We ran r2SCAN ΔSCF on r2SCAN+rVV10 geometries on a V atom (in ClOV; bonded to O and Cl, and to 2 O of the surface) of the adsorbed product of the step O-H* + O-VOCl2* → (O)2VOCl* + HCl (earlier: VOCl3 binds at O-H and loses Cl as HCl) on a-SiO$_{2}$ with OH coverage of 4.1 nm⁻² (coverage 0.69 per nm²) (remark: not checked against measurements; one small patch, and a learned potential made the glass; the surface is metastable, as it has a lower form; the product may have lower forms; less sure, as electrons probably drifted into a level that the hole pulls down; less sure for a transition metal in a compound) and found that its V 2p3/2 core-level shift relative to V bonded to O and 3 Cl in gas-phase VOCl$_{3}$ is -0.49 eV and its final-state effect on the V 2p3/2 BE shift, referenced to V bonded to O and 3 Cl in the gas-phase VOCl$_{3}$ molecule is -0.75 eV.